Calculated properties

formula; system; method; remark; harmonic band position averaged over modes with intensities as weights [cm-1]
α-cristobalite SiO2(101) slab bearing 4.9 single silanols (≡Si-OH) per square nanometer of surface; "band of the C-C stretch of CH3 bonded to C (mixed with the rock of CH3 bonded to C; the higher in wavenumber of 2 such; 2 modes per cell) at the reacting site after the step O-H* + Hf(OEt)4 → O-Hf(OEt)3* + EtOH, slab model with a cell area of 1.6 nm²"; r2SCAN+rVV10; "such values missed their lab check in r2SCAN+rVV10; the product may have lower forms"; 1089